Within rVV10, 1T-SnSe2 in P-3m1 (remark: doubtful: it relaxed to a cell whose proportions differ from the given one's by over 8%) is found to have a computed bandgap energy of 0.1 eV. As measured, it has a band gap of 1.05 eV (approximate value).
Al8 As6 P1 Sb1 in No. 160 was studied in GGA-PBEsol (remark: doubtful), where its average high-frequency dielectric constant equals 9.733, its average lattice thermal conductivity at room temperature equals 28.64 W/(m K), its in-plane (⊥ c) lattice thermal conductivity at room temperature equals 34.07 W/(m K), its lattice thermal conductivity κL along c at room temperature equals 17.76 W/(m K), its orientation-averaged phonon thermal conductivity at room temperature for isotopically pure material equals 28.76 W/(m K) and its long-wavelength index of refraction (isotropic average) equals 3.120.